{"compound": "defect complex of an oxygen vacancy and an added hydrogen atom near the a-ZrO2/a-Al2O3 heterointerface", "system": "within non-crystalline Al2O3, 0.9 Å from interface no. 1", "method": "r²SCAN", "remark": "one site in one model; the passivant doesn't stay bonded at the defect; its depth differs with its charge; this method missed its lab check", "O–H interatomic distance, q = +3 [Å]": 0.969, "O-H stretch harmonic vibrational frequency in the +3 charge state [1/cm]": 3711, "anharmonic O-H stretch LVM frequency, charge state +3 [1/cm]": 3542, "harmonic O–²H stretching frequency, charge state +3 [1/cm]": 2702, "anharmonic ν(O-D), q = +3 [1/cm]": 2611}
{"compound": "C on O's site with added H near the interface of amorphous Al2O3 on β-Ga2O3(-201)", "system": "0.8 Å from interface 1 on the β-Ga2O3 side", "method": "r²SCAN", "remark": "one site in one model; the passivant doesn't stay bonded at the defect; the defect moves or rebonds away from this site; this method missed its lab check", "O–H interatomic distance, q = +7 [Å]": 0.970, "O-H stretch harmonic vibrational frequency in the +7 charge state [1/cm]": 3660, "anharmonic O-H stretch LVM frequency, charge state +7 [1/cm]": 3467, "harmonic O–²H stretching frequency, charge state +7 [1/cm]": 2665, "anharmonic ν(O-D), q = +7 [1/cm]": 2562}
{"compound": "defect complex of an oxygen vacancy and an added hydrogen atom near the a-La2O3/a-SiO2 heterointerface", "system": "within non-crystalline La2O3, 3.1 Å from interface no. 1", "method": "r²SCAN", "remark": "one site in one model; the passivant doesn't stay bonded at the defect; this method missed its lab check", "O–H interatomic distance, q = +3 [Å]": 0.995, "O-H stretch harmonic vibrational frequency in the +3 charge state [1/cm]": 3109, "anharmonic O-H stretch LVM frequency, charge state +3 [1/cm]": 2700, "harmonic O–²H stretching frequency, charge state +3 [1/cm]": 2263, "anharmonic ν(O-D), q = +3 [1/cm]": 2054}
{"compound": "O vacancy with 2 H atoms added near the interface between amorphous SiO2 and β-Ga2O3(-201)", "system": "1.0 Å from interface 1 on the β-Ga2O3 side", "method": "r²SCAN", "remark": "one site in one model; the passivant doesn't stay bonded at the defect; its depth differs with its charge; this method missed its lab check", "O–H interatomic distance, q = +2 [Å]": 0.976, "O-H stretch harmonic vibrational frequency in the +2 charge state [1/cm]": 3526, "anharmonic O-H stretch LVM frequency, charge state +2 [1/cm]": 3288, "harmonic O–²H stretching frequency, charge state +2 [1/cm]": 2567, "anharmonic ν(O-D), q = +2 [1/cm]": 2441}